DFT results

When tetragonal BaSr$_3$Ti$_4$O$_{12}$ [I4mm] is calculated with r²SCAN, the m$_e$* in the ab plane is 0.46 m_0 and the electron effective mass along the c axis is 9.3 m_0.
When Sc2MgBi [P4/mmm] is calculated with r²SCAN, the Sc 3d partial density of states at the Fermi level per eV per Sc atom is 0.23, the Bi 6s partial density of states at the Fermi level per eV per Bi atom is 0.002 and the Bi 6p partial density of states at the Fermi level per eV per Bi atom is 0.013.
When BaPr2PtO5 [P4/mbm] is calculated with r²SCAN, the VB1–VB2 splitting is 0.00 eV.
We ran r2SCAN + spin-orbit coupling on orthorhombic BiIn$_2$SbO$_8$ [Cmmm] and found that its valence-band spin-splitting energy is 0.00 meV, its valence-band spin-splitting coefficient α is 0.00 eV Å, its spin splitting of the conduction band is 0.00 meV and its conduction-band spin-splitting coefficient α is 0.00 eV Å.
We ran r²SCAN on tetragonal La$_2$Pd$_4$Al$_3$Ge [P$\bar{4}$m2] and found that its width of the photon-energy range with hyperbolic dispersion is 0.00 eV and its absorptive part ε$_2$ of the interband dielectric function averaged from 800 to 2500 nm is 43.
We ran r2SCAN+U on monoclinic Y$_2$NiPdO$_6$ [P2$_1$/c] and found that its average Bader volume of Y is 11.9 Å^3, its average Bader volume of Ni is 8.3 Å^3, its average Bader volume of Pd is 10.7 Å^3 and its average Bader volume of O is 11.7 Å^3.
We ran r²SCAN on tetragonal La$_2$RhPt$_3$Al$_4$ [P$\bar{4}$m2] and found that its ε$_2$^inter(0.5 eV) is 70, its ε$_2$^inter(0.75 eV) is 56, its ε$_2$^inter(1 eV) is 39, its ε$_2$^inter(1.25 eV) is 29, its ε$_2$^inter(1.5 eV) is 20 and its ε$_2$^inter(2 eV) is 13.
We ran r²SCAN on rhombohedral Mg$_2$Al$_3$CrS$_8$ [R$\bar{3}$m] and found that its electron band mass is 1.40 m_0.
We ran r²SCAN on Sc2Ir4GaSi3 [P-4m2] and found that its bulk modulus is 195 GPa.
We ran r²SCAN on Pd5Pt5Cu2 [C2/m] and found that its unscreened Drude plasma frequency ħω_p is 4.73 eV, its minimum principal-axis bare plasma energy ħω_p,min is 3.92 eV, its LSPR quality factor −ε′/ε″ (λ = 633 nm) is 0.95, its solar absorptance of an opaque sample is 24 %, its visible transmittance T$_{vis}$ at a film thickness of 10 nm is 21 % and its width of the photon-energy range with hyperbolic dispersion is 0.00 eV.
We ran r2SCAN+rVV10 on Cs4CaSn3Se9 [R3] and found that its number of 5p electrons per cesium atom in filled states is 6.0, its VBM-referenced center of mass of the occupied Cs 5p partial DOS is -7.89 eV, its number of 5s electrons per tin atom in filled states is 1.2, its VBM-referenced center of mass of the occupied Sn 5s partial DOS is -7.59 eV, its number of 5p electrons per tin atom in filled states is 2.1 and its number of 4p electrons per selenium atom in filled states is 4.8.
We ran r2SCAN+rVV10 on Rb2BaMgCl6 [P21/c] and found that its first-neighbor distance r(Mg–Cl) is 2.50 angstrom, its first-neighbor distance r(Ba–Cl) is 3.00 angstrom and its first-neighbor distance r(Rb–Cl) is 3.26 angstrom.
We ran r²SCAN on LaCuON [P4/nmm] and found that its net magnetic moment μ is 0.25 Bohr magnetons per atom.
When monoclinic Cu$_5$FeS$_4$ [Pm] is calculated with r²SCAN, the Cu 3d partial density of states at the Fermi level per eV per Cu atom is 0.024, the Fe 3d partial density of states at the Fermi level per eV per Fe atom is 0.57 and the S 3p partial density of states at the Fermi level per eV per S atom is 0.033.
We ran r2SCAN shifted to the HSE06 gap on rhombohedral La$_2$CdGeO$_6$ [R$\bar{3}$] and found that its static refractive index n(0) is 2.06, its optical dielectric constant is 4.26, its RI at 589 nm is 2.11, its zero-frequency electronic birefringence Δn(0) is 0.070, its birefringence at 589 nm is 0.074 and its Abbe no. is 37.
When orthorhombic SrIrGaAl$_3$ [Pmma] is calculated with r²SCAN, the ε$_2$^inter(0.5 eV) is 14, the ε$_2$^inter(0.75 eV) is 11, the ε$_2$^inter(1 eV) is 10, the ε$_2$^inter(1.25 eV) is 10, the ε$_2$^inter(1.5 eV) is 12 and the ε$_2$^inter(2 eV) is 24.
We ran r²SCAN on Ca4IrZn [C2/c] and found that its shear modulus is 12.1 GPa, its E is 32.1 GPa, its Poisson's ratio is 0.32, its density is 4.00 g/cm³, its B is 29.6 GPa and its A^U is 2.8.
When CaLa2Ni2 [P4/mbm] is calculated with r²SCAN, the ⟨q$_{Bader}$⟩(La) is 0.98 e and the ⟨q$_{Bader}$⟩(Ni) is -1.41 e.
When monoclinic Sr$_3$Rh$_4$Ga$_2$ [C2/m] is calculated with r²SCAN, the Ga-site V$_{zz}$ is 12.2 ×10²¹ V/m², the Ga quadrupolar asymmetry parameter η$_Q$ is 0.40, the absolute value of the nuclear quadrupole coupling constant of gallium is 50.5 MHz and the highest Ga NQR frequency is 25.9 MHz.
When Na2Tl3I3Br2 [I4/mmm] is calculated with r2SCAN+rVV10, the first-neighbor distance r(Na–Br) is 2.77 angstrom, the first-neighbor distance r(Tl–Br) is 3.29 angstrom and the first-neighbor distance r(Tl–I) is 3.36 angstrom.
When tetragonal Nd$_2$Mo$_2$O$_7$ [I4$_1$/a] is calculated with r2SCAN+U, the average Bader volume of Nd is 16.0 Å^3, the average Bader volume of Mo is 11.0 Å^3 and the average Bader volume of O is 13.1 Å^3.
We ran r²SCAN on rhombohedral PtAlO$_2$ [R$\bar{3}$m] and found that its plasma frequency is 4.87 eV, its RMS Fermi velocity is 8.45 ×10⁵ m/s, its ρ$_0$ × λ is 19.7 ×10⁻¹⁶ Ω m², its lowest plasma frequency ω$_p$ is 0.50 eV, its largest principal value of ω$_p$ is 5.95 eV and its ρ × λ (best axis) is 13.2 ×10⁻¹⁶ Ω m².
We ran r²SCAN on orthorhombic Pd$_5$Bi [Cmme] and found that its real part of the dielectric function at 633 nm is -9.8 and its imaginary permittivity ε″ at 633 nm is 22.
We ran r²SCAN on WMo [Imma] and found that its ratio of absorption cross-section to particle volume for a small sphere suspended in water at wavelengths of 400 to 700 nm is 9.5 μm²/μm³ and its ratio of absorption cross-section to particle volume for a small sphere suspended in water at wavelengths of 700 to 1350 nm is 5.1 μm²/μm³.